Calculated properties

B2 iron monoaluminide, sheared by +4.5% between the [001] and [110] axes; EAM (force field); E(ε) − E(0) 5.435 meV/atom; shear component of the stress tensor 2.897 GPa
In2TeSe [Fmmm], -2.25% biaxial strain in the (010) plane, other dimensions held; HSE06 hybrid DFT; E(ε) − E(0) 6.653 meV/atom; average of the two in-plane principal stresses (tension taken as positive) -1.588 GPa
GaBN2 [P-4m2], +1% uniaxial strain along [110]; DFT (PBEsol); E(ε) − E(0) 0.778 meV/atom; σ_uniaxial (tensile > 0) 3.169 GPa
HfMnAu6 [C2/m], +3.6% uniaxial strain along [010], other dimensions held; PET-OMat-S (machine-learned potential); E(ε) − E(0) 10.95 meV/atom; σ_uniaxial (tensile > 0) 5.310 GPa
Ag2Li2TiS4 [I-42m], +2% uniaxial strain along [001]; PET-OMat-S (machine-learned potential); E(ε) − E(0) 0.832 meV/atom; σ_uniaxial (tensile > 0) 0.659 GPa
PbTe (lead telluride) [No. 194], under uniaxial strain of -2% in the [0001] direction; DFT-LDA; E(ε) − E(0) 1.956 meV/atom; σ_uniaxial (tensile > 0) -0.868 GPa
YScInN3 [Imm2], -0.75% uniaxial strain along [001]; MS2; E(ε) − E(0) 0.755 meV/atom; σ_uniaxial (tensile > 0) -2.167 GPa
ZrO2 (zirconia) [No. 137], sheared by +1.5% between the [100] and [001] axes; rigid-ion Morse (force field) (remark: doubtful); E(ε) − E(0) 0.859 meV/atom; shear component of the stress tensor 1.663 GPa
rock-salt indium phosphide, under uniaxial strain of +2.4% in the [110] direction; PET-OMAD-S (machine-learned potential); E(ε) − E(0) 2.862 meV/atom; σ_uniaxial (tensile > 0) 1.883 GPa
Ga4AlNP4 [No. 160], -1.5% (0001) biaxial strain; GFN1-xTB (tight binding); E(ε) − E(0) 4.649 meV/atom; average of the two in-plane principal stresses (tension taken as positive) -2.503 GPa
In2Ga2BAs5 [Cm], +2% uniaxial strain along [100], other dimensions held; MACE-MPA-0 (machine-learned potential); E(ε) − E(0) 3.165 meV/atom; σ_uniaxial (tensile > 0) 2.086 GPa
CaSb [P63/mmc], +4.5% biaxial strain in the (0001) plane; WC (remark: doubtful: the k-mesh, or the interpolation on it, may be too coarse); E(ε) − E(0) 30.95 meV/atom; average of the two in-plane principal stresses (tension taken as positive) 3.148 GPa